Relaxed structures from a DFT study of HfCp(NMe2)3 adsorbed on bare TiN(111), ending in Ti

They can include metastable forms and reference structures, such as a clean host or a free molecule. Learned potentials proposed many of the starting structures, and made any amorphous part.

A slab (C11H23HfN60O19Ti76, net moment 8.2 μB), relaxed in r2SCAN+rVV10 with the first 76 atoms held:
190
Lattice="13.0203 0 0 -6.5102 11.2759 0 0 0 32" pbc="T T F"
O 1.713 0.198 5
O 6.853 0.791 5
O 11.992 1.385 5
O 4.112 1.978 5
O 9.251 2.572 5
O 1.371 3.165 5
O 6.51 3.759 5
O -1.371 4.352 5
O 3.769 4.946 5
O 8.909 5.539 5
O 1.028 6.133 5
O 6.168 6.726 5
O -1.713 7.319 5
O 3.426 7.913 5
O -4.454 8.506 5
O 0.685 9.1 5
O 5.825 9.693 5
O -2.056 10.287 5
O 3.084 10.88 5
Ti 3.426 0.396 5.95
Ti 8.566 0.989 5.95
Ti 0.685 1.583 5.95
Ti 5.825 2.176 5.95
Ti 10.964 2.769 5.95
Ti 3.084 3.363 5.95
Ti 8.223 3.957 5.95
Ti 0.343 4.55 5.95
Ti 5.482 5.143 5.95
Ti -2.398 5.737 5.95
Ti 2.741 6.33 5.95
Ti 7.881 6.924 5.95
Ti 0 7.517 5.95
Ti 5.14 8.111 5.95
Ti -2.741 8.704 5.95
Ti 2.398 9.298 5.95
Ti -5.482 9.891 5.95
Ti -0.343 10.485 5.95
Ti 4.797 11.078 5.95
N 0 0 7.17
N 5.14 0.594 7.17
N 10.279 1.187 7.17
N 2.398 1.78 7.17
N 7.538 2.374 7.17
N -0.343 2.967 7.17
N 4.797 3.561 7.17
N 9.937 4.154 7.17
N 2.056 4.748 7.17
N 7.195 5.341 7.17
N -0.685 5.935 7.17
N 4.454 6.528 7.17
N -3.426 7.122 7.17
N 1.713 7.715 7.17
N 6.853 8.309 7.17
N -1.028 8.902 7.17
N 4.112 9.495 7.17
N -3.769 10.089 7.17
N 1.371 10.682 7.17
Ti 1.713 0.198 8.389
Ti 6.853 0.791 8.389
Ti 11.992 1.385 8.389
Ti 4.112 1.978 8.389
Ti 9.251 2.572 8.389
Ti 1.371 3.165 8.389
Ti 6.51 3.759 8.389
Ti -1.371 4.352 8.389
Ti 3.769 4.946 8.389
Ti 8.909 5.539 8.389
Ti 1.028 6.133 8.389
Ti 6.168 6.726 8.389
Ti -1.713 7.319 8.389
Ti 3.426 7.913 8.389
Ti -4.454 8.506 8.389
Ti 0.685 9.1 8.389
Ti 5.825 9.693 8.389
Ti -2.056 10.287 8.389
Ti 3.084 10.88 8.389
N 3.429 0.407 9.616
N 8.566 0.996 9.626
N 0.686 1.583 9.627
N 5.828 2.183 9.63
N 10.963 2.774 9.63
N 3.084 3.365 9.628
N 8.221 3.962 9.636
N 0.346 4.549 9.625
N 5.486 5.143 9.631
N -2.4 5.73 9.627
N 2.74 6.328 9.624
N 7.875 6.919 9.624
N 0.004 7.515 9.621
N 5.138 8.108 9.626
N -2.744 8.702 9.617
N 2.4 9.299 9.619
N -5.486 9.89 9.624
N -0.342 10.491 9.621
N 4.797 11.079 9.625
Ti -3.433 7.111 10.841
Ti -1.024 8.903 10.847
Ti -3.766 10.122 10.824
Ti 5.134 0.595 10.868
Ti 10.28 1.192 10.868
Ti 2.403 1.787 10.873
Ti 7.544 2.382 10.874
Ti -0.346 2.971 10.861
Ti 4.787 3.573 10.866
Ti 9.938 4.148 10.89
Ti 2.063 4.745 10.881
Ti 7.206 5.349 10.903
Ti -0.694 5.933 10.863
Ti 4.435 6.52 10.856
Ti 1.723 7.721 10.861
Ti 6.847 8.311 10.866
Ti 4.111 9.496 10.857
Ti 1.375 10.69 10.857
Ti 6.514 11.267 10.874
N -4.477 8.503 12.045
N 1.72 0.202 12.076
N 6.851 0.793 12.078
N 11.992 1.387 12.079
N 4.104 1.97 12.088
N 9.245 2.578 12.11
N 1.366 3.168 12.091
N 6.51 3.761 12.075
N -1.368 4.356 12.084
N 3.75 4.941 12.128
N 8.904 5.54 12.107
N 1.031 6.137 12.077
N 6.164 6.733 12.064
N -1.697 7.305 12.06
N 3.433 7.918 12.078
N 0.689 9.105 12.063
N 5.819 9.686 12.081
N -2.047 10.31 12.067
N 3.086 10.884 12.072
Ti -2.736 8.709 13.102
Ti 3.392 0.341 13.224
Ti 8.569 0.97 13.208
Ti 0.683 1.58 13.195
Ti 5.809 2.162 13.183
Ti 10.976 2.779 13.203
Ti 3.07 3.319 13.234
Ti 0.331 4.562 13.206
Ti 5.49 5.165 13.213
Ti -2.414 5.783 13.204
Ti 2.728 6.358 13.216
Ti 0.032 7.522 13.192
Ti 5.152 8.113 13.176
Ti 2.4 9.309 13.198
Ti -5.453 9.851 13.221
Ti -0.326 10.484 13.199
Ti 4.798 11.077 13.197
Ti 8.186 3.96 13.314
Ti 7.88 6.938 13.375
C -3.249 7.297 14.863
C -3.881 9.601 14.911
C -2.695 8.685 15.13
C 7.875 8.694 15.081
H 3.027 3.947 15.341
N 4.777 5.178 15.346
H -2.581 6.512 15.279
H 3.005 6.418 15.449
C 8.34 7.303 15.422
H 4.598 3.065 15.549
H -3.828 10.518 15.515
H 6.75 2.144 15.636
N 8.221 3.688 15.634
H 8.43 1.565 15.713
Hf 6.927 5.385 15.722
H 4.566 7.273 15.663
H 7.064 9.08 15.701
C 4.06 3.985 15.791
C 4.043 6.33 15.862
C 7.742 2.369 16.044
H -2.069 8.848 16.002
H 10.258 3.242 16.085
H 9.835 4.943 16.222
C 9.46 3.935 16.392
H 8.344 7.091 16.507
H 3.849 3.994 16.87
H 3.887 6.259 16.95
H 7.685 2.28 17.141
H 9.291 3.803 17.471
N 6.681 5.898 17.718
H 6.136 3.859 17.838
H 7.067 7.945 17.969
C 6.212 4.754 18.474
C 6.735 7.079 18.546
H 5.214 4.92 18.91
H 5.748 7.324 18.969
H 6.891 4.494 19.3
H 7.423 6.954 19.395

The free adsorbate (C11H23HfN3), relaxed in r2SCAN+rVV10:
38
C11H23HfN3
Hf 0.196 0.249 -0.097
C 0.406 2.712 -0.704
C 1.169 2.498 0.465
C 2.264 1.664 0.126
C 2.178 1.37 -1.254
C 1.028 2.011 -1.766
H -0.502 3.293 -0.772
H 0.953 2.889 1.448
H 3.024 1.313 0.809
H 2.854 0.745 -1.815
H 0.69 1.969 -2.79
C -2.712 -0.554 -0.282
N -1.693 0.286 -0.893
C -2.276 1.023 -1.994
H -3.563 0.046 0.075
H -3.113 -1.284 -1.001
H -2.307 -1.104 0.569
H -1.545 1.673 -2.47
H -2.671 0.344 -2.764
H -3.119 1.646 -1.658
C 0.272 -1.206 2.705
N -0.207 -0.13 1.867
C -0.995 0.818 2.624
H 0.848 -1.92 2.116
H 0.913 -0.838 3.522
H -0.563 -1.747 3.176
H -0.414 1.3 3.427
H -1.386 1.609 1.975
H -1.861 0.331 3.098
C 2.416 -1.919 -0.541
N 1.023 -1.539 -0.625
C 0.232 -2.636 -1.15
H 3.021 -1.119 -0.111
H 2.547 -2.808 0.095
H 2.835 -2.168 -1.529
H -0.819 -2.356 -1.23
H 0.3 -3.524 -0.502
H 0.575 -2.939 -2.151

A slab (C11H23HfN60O19Ti76, net moment 2.1 μB), relaxed in rev-vdW-DF2 with the first 76 atoms held:
190
Lattice="13.0385 0 0 -6.5193 11.2917 0 0 0 32.0448" pbc="T T F"
O 1.715 0.198 5.007
O 6.863 0.792 5.007
O 12.009 1.387 5.007
O 4.118 1.981 5.007
O 9.264 2.576 5.007
O 1.373 3.169 5.007
O 6.519 3.764 5.007
O -1.373 4.358 5.007
O 3.774 4.953 5.007
O 8.921 5.547 5.007
O 1.029 6.142 5.007
O 6.177 6.735 5.007
O -1.715 7.329 5.007
O 3.431 7.924 5.007
O -4.46 8.518 5.007
O 0.686 9.113 5.007
O 5.833 9.707 5.007
O -2.059 10.301 5.007
O 3.088 10.895 5.007
Ti 3.431 0.397 5.958
Ti 8.578 0.99 5.958
Ti 0.686 1.585 5.958
Ti 5.833 2.179 5.958
Ti 10.979 2.773 5.958
Ti 3.088 3.368 5.958
Ti 8.234 3.962 5.958
Ti 0.344 4.556 5.958
Ti 5.49 5.15 5.958
Ti -2.401 5.745 5.958
Ti 2.745 6.339 5.958
Ti 7.892 6.934 5.958
Ti 0 7.527 5.958
Ti 5.147 8.122 5.958
Ti -2.745 8.716 5.958
Ti 2.401 9.311 5.958
Ti -5.49 9.905 5.958
Ti -0.344 10.5 5.958
Ti 4.804 11.094 5.958
N 0 0 7.18
N 5.147 0.595 7.18
N 10.293 1.189 7.18
N 2.401 1.782 7.18
N 7.549 2.377 7.18
N -0.344 2.971 7.18
N 4.804 3.566 7.18
N 9.951 4.16 7.18
N 2.059 4.755 7.18
N 7.205 5.348 7.18
N -0.686 5.943 7.18
N 4.46 6.537 7.18
N -3.431 7.132 7.18
N 1.715 7.726 7.18
N 6.863 8.321 7.18
N -1.029 8.915 7.18
N 4.118 9.508 7.18
N -3.774 10.103 7.18
N 1.373 10.697 7.18
Ti 1.715 0.198 8.401
Ti 6.863 0.792 8.401
Ti 12.009 1.387 8.401
Ti 4.118 1.981 8.401
Ti 9.264 2.576 8.401
Ti 1.373 3.169 8.401
Ti 6.519 3.764 8.401
Ti -1.373 4.358 8.401
Ti 3.774 4.953 8.401
Ti 8.921 5.547 8.401
Ti 1.029 6.142 8.401
Ti 6.177 6.735 8.401
Ti -1.715 7.329 8.401
Ti 3.431 7.924 8.401
Ti -4.46 8.518 8.401
Ti 0.686 9.113 8.401
Ti 5.833 9.707 8.401
Ti -2.059 10.301 8.401
Ti 3.088 10.895 8.401
N 3.435 0.408 9.631
N 8.578 0.995 9.638
N 0.689 1.584 9.639
N 5.836 2.186 9.643
N 10.98 2.775 9.638
N 3.087 3.37 9.64
N 8.232 3.967 9.644
N 0.346 4.553 9.637
N 5.491 5.15 9.641
N -2.4 5.739 9.637
N 2.741 6.338 9.637
N 7.885 6.931 9.633
N 0.005 7.525 9.634
N 5.143 8.121 9.639
N -2.747 8.714 9.628
N 2.402 9.314 9.633
N -5.495 9.905 9.636
N -0.342 10.506 9.634
N 4.803 11.094 9.64
Ti -3.773 10.136 10.835
Ti 5.147 0.6 10.883
Ti 10.29 1.198 10.886
Ti 2.408 1.79 10.889
Ti 7.557 2.382 10.877
Ti -0.34 2.972 10.875
Ti 4.796 3.572 10.878
Ti 9.955 4.15 10.892
Ti 2.063 4.749 10.892
Ti 7.211 5.36 10.899
Ti -0.69 5.938 10.876
Ti 4.441 6.538 10.866
Ti -3.438 7.117 10.85
Ti 1.726 7.732 10.878
Ti 6.854 8.325 10.878
Ti -1.024 8.914 10.857
Ti 4.114 9.504 10.875
Ti 1.371 10.707 10.878
Ti 6.522 11.283 10.886
N 1.72 0.202 12.1
N 6.859 0.797 12.121
N 12.009 1.39 12.108
N 4.112 1.972 12.127
N 9.261 2.58 12.15
N 1.369 3.173 12.12
N 6.521 3.763 12.088
N -1.369 4.362 12.107
N 3.754 4.948 12.146
N 8.916 5.549 12.112
N 1.031 6.144 12.105
N 6.174 6.745 12.086
N -1.698 7.312 12.079
N 3.44 7.931 12.121
N -4.486 8.511 12.056
N 0.687 9.116 12.095
N 5.827 9.7 12.116
N -2.05 10.321 12.086
N 3.09 10.903 12.105
Ti -2.751 8.713 13.107
Ti 3.394 0.332 13.24
Ti 8.578 0.97 13.225
Ti 0.687 1.583 13.205
Ti 5.813 2.167 13.194
Ti 11.001 2.787 13.204
Ti 3.068 3.334 13.243
Ti 0.33 4.565 13.219
Ti 5.5 5.168 13.203
Ti -2.427 5.792 13.212
Ti 2.731 6.366 13.216
Ti 0.026 7.532 13.202
Ti 5.175 8.126 13.192
Ti 2.397 9.327 13.205
Ti -5.444 9.854 13.232
Ti -0.339 10.487 13.209
Ti 4.806 11.101 13.209
Ti 8.204 3.986 13.266
Ti 7.904 6.947 13.381
C -3.246 7.287 14.883
C -3.881 9.592 14.932
C 7.888 8.684 15.104
C -2.689 8.676 15.153
H 6.819 2.005 15.302
N 4.786 5.234 15.307
H -2.574 6.486 15.293
H 8.588 1.482 15.359
H 3.028 3.986 15.373
H 3.039 6.543 15.389
C 8.358 7.288 15.447
N 8.247 3.599 15.539
H 4.656 7.357 15.542
H -3.826 10.521 15.534
H 4.619 3.132 15.637
C 7.817 2.225 15.739
Hf 6.961 5.327 15.694
H 7.073 9.071 15.733
C 4.067 4.066 15.827
C 4.094 6.431 15.783
H 10.313 3.195 15.967
H -2.054 8.841 16.029
C 9.467 3.805 16.349
H 9.793 4.853 16.314
H 8.362 7.073 16.54
H 7.734 1.951 16.814
H 3.856 4.147 16.912
H 3.949 6.418 16.884
H 9.29 3.525 17.406
N 6.71 5.691 17.737
H 6.363 3.6 17.863
H 6.907 7.778 17.989
C 6.405 4.497 18.51
C 6.714 6.87 18.58
H 5.424 4.57 19.025
H 5.74 7.01 19.094
H 7.17 4.297 19.289
H 7.488 6.809 19.373

A slab (C11H23HfN60O19Ti76, net moment 4.1 μB), relaxed in vdW-DF2 with the first 76 atoms held:
190
Lattice="13.3432 0 0 -6.6716 11.5556 0 0 0 32.7936" pbc="T T F"
O 1.756 0.203 5.124
O 7.023 0.811 5.124
O 12.289 1.419 5.124
O 4.214 2.027 5.124
O 9.48 2.636 5.124
O 1.405 3.243 5.124
O 6.671 3.852 5.124
O -1.405 4.46 5.124
O 3.862 5.069 5.124
O 9.13 5.676 5.124
O 1.054 6.285 5.124
O 6.321 6.893 5.124
O -1.756 7.5 5.124
O 3.511 8.109 5.124
O -4.564 8.717 5.124
O 0.702 9.326 5.124
O 5.97 9.933 5.124
O -2.107 10.542 5.124
O 3.16 11.15 5.124
Ti 3.511 0.406 6.098
Ti 8.778 1.014 6.098
Ti 0.702 1.622 6.098
Ti 5.97 2.23 6.098
Ti 11.236 2.838 6.098
Ti 3.16 3.446 6.098
Ti 8.427 4.055 6.098
Ti 0.351 4.663 6.098
Ti 5.618 5.271 6.098
Ti -2.457 5.879 6.098
Ti 2.809 6.487 6.098
Ti 8.076 7.096 6.098
Ti 0 7.703 6.098
Ti 5.267 8.312 6.098
Ti -2.809 8.92 6.098
Ti 2.458 9.529 6.098
Ti -5.618 10.136 6.098
Ti -0.352 10.745 6.098
Ti 4.916 11.353 6.098
N 0 0 7.348
N 5.268 0.609 7.348
N 10.534 1.216 7.348
N 2.458 1.824 7.348
N 7.725 2.433 7.348
N -0.352 3.041 7.348
N 4.916 3.649 7.348
N 10.183 4.257 7.348
N 2.107 4.866 7.348
N 7.373 5.473 7.348
N -0.702 6.082 7.348
N 4.564 6.69 7.348
N -3.511 7.299 7.348
N 1.756 7.906 7.348
N 7.023 8.515 7.348
N -1.054 9.123 7.348
N 4.214 9.73 7.348
N -3.862 10.339 7.348
N 1.405 10.947 7.348
Ti 1.756 0.203 8.597
Ti 7.023 0.811 8.597
Ti 12.289 1.419 8.597
Ti 4.214 2.027 8.597
Ti 9.48 2.636 8.597
Ti 1.405 3.243 8.597
Ti 6.671 3.852 8.597
Ti -1.405 4.46 8.597
Ti 3.862 5.069 8.597
Ti 9.13 5.676 8.597
Ti 1.054 6.285 8.597
Ti 6.321 6.893 8.597
Ti -1.756 7.5 8.597
Ti 3.511 8.109 8.597
Ti -4.564 8.717 8.597
Ti 0.702 9.326 8.597
Ti 5.97 9.933 8.597
Ti -2.107 10.542 8.597
Ti 3.16 11.15 8.597
N 3.514 0.416 9.849
N 8.777 1.022 9.858
N 0.701 1.621 9.857
N 5.973 2.24 9.864
N 11.234 2.843 9.862
N 3.162 3.45 9.861
N 8.423 4.061 9.874
N 0.352 4.661 9.857
N 5.623 5.27 9.87
N -2.461 5.873 9.863
N 2.81 6.485 9.859
N 8.069 7.088 9.862
N 0.003 7.701 9.854
N 5.268 8.306 9.863
N -2.813 8.916 9.852
N 2.461 9.53 9.851
N -5.623 10.133 9.859
N -0.35 10.752 9.854
N 4.917 11.352 9.859
Ti 5.261 0.61 11.129
Ti 10.535 1.222 11.127
Ti 2.463 1.831 11.127
Ti 7.736 2.446 11.142
Ti -0.351 3.042 11.122
Ti 4.908 3.664 11.133
Ti 2.114 4.864 11.139
Ti -0.715 6.08 11.126
Ti 4.548 6.677 11.125
Ti -3.522 7.285 11.104
Ti 1.77 7.914 11.12
Ti 7.022 8.517 11.137
Ti -1.045 9.123 11.102
Ti 4.213 9.725 11.118
Ti -3.863 10.376 11.082
Ti 1.409 10.954 11.118
Ti 6.675 11.543 11.136
Ti 10.181 4.246 11.157
Ti 7.385 5.48 11.187
N -4.586 8.714 12.343
N 1.76 0.208 12.376
N 7.022 0.817 12.38
N 12.288 1.421 12.383
N 4.208 2.022 12.392
N 9.477 2.641 12.428
N 1.396 3.246 12.389
N 6.673 3.857 12.396
N -1.406 4.463 12.388
N 9.123 5.675 12.419
N 1.052 6.286 12.375
N 6.316 6.893 12.379
N -1.738 7.487 12.371
N 3.52 8.11 12.395
N 0.706 9.331 12.366
N 5.968 9.924 12.396
N -2.092 10.566 12.375
N 3.165 11.153 12.376
N 3.848 5.063 12.45
Ti -2.802 8.929 13.402
Ti 3.474 0.369 13.536
Ti 8.789 0.985 13.513
Ti 0.698 1.617 13.507
Ti 5.952 2.208 13.492
Ti 11.252 2.844 13.51
Ti 3.118 3.398 13.522
Ti 0.33 4.669 13.523
Ti -2.481 5.924 13.523
Ti 2.771 6.513 13.522
Ti 0.048 7.709 13.499
Ti 5.283 8.316 13.484
Ti 2.455 9.539 13.511
Ti -5.574 10.088 13.549
Ti -0.321 10.757 13.51
Ti 4.92 11.354 13.51
Ti 5.631 5.285 13.575
Ti 8.395 4.06 13.655
Ti 8.071 7.115 13.726
C -3.311 7.507 15.245
C -3.949 9.835 15.29
C -2.752 8.911 15.475
C 8.121 8.939 15.465
H -2.655 6.729 15.676
N 4.981 5.296 15.791
C 8.589 7.531 15.812
H 3.149 6.455 15.868
H -3.89 10.75 15.889
H 3.373 3.875 16.029
H 4.654 7.401 16.038
H 6.995 2.268 16.137
N 8.467 3.828 16.108
H 7.325 9.33 16.098
H 5.002 3.19 16.192
Hf 7.16 5.562 16.162
H 8.664 1.695 16.251
C 4.18 6.447 16.287
H -2.085 9.087 16.313
C 4.396 4.069 16.409
H 10.524 3.35 16.512
C 7.974 2.495 16.561
H 10.143 5.064 16.644
C 9.757 4.065 16.837
H 8.61 7.351 16.901
H 4.047 6.408 17.378
H 4.297 4.176 17.5
H 7.9 2.446 17.658
H 9.619 3.951 17.922
H 6.779 8.175 18.068
N 6.881 6.058 18.211
H 6.799 4.01 18.781
C 6.72 7.386 18.822
C 6.725 5.006 19.229
H 5.746 7.483 19.325
H 7.498 7.584 19.577
H 5.748 5.068 19.734
H 7.5 5.075 20.008
